DFT results

1. LaNbO4 (I41/a): r²SCAN effective hole mass parallel to the ab plane 2.6 m₀, mh* along c 7.4 m₀